Task: estimate the r²SCAN result for CsW8O24 (P-4m2).
Answer: cell volume per atom 16.4 Å³/atom